Computed values

formula, system, method, kinetic energy of the GaCl along the normal (at 17.08 fs) [eV], kinetic energy of the GaCl along the normal (at 36.2 fs) [eV], kinetic energy of the GaCl along the normal (at 57.67 fs) [eV], kinetic energy of the GaCl along the normal (at 87.1 fs) [eV], kinetic energy of the GaCl along the normal (at 122.82 fs) [eV], kinetic energy of the GaCl along the normal (at 185.34 fs) [eV]
"initially bare GaAs(110), then modified (added Cl: 1.5 per nm²)", "recoil ejection of GaCl from the surface, kick along the outward normal to the group GaCl as a whole, which has 3 Ga-As bonds to the surface and whose Ga lies 1.79 Å below the highest atom, 1.35 nm² cell at 0 K, one trajectory after a recoil of 5.022 eV", r2SCAN molecular dynamics, 4.50, 3.42, 2.32, 1.32, 0.63, 0.19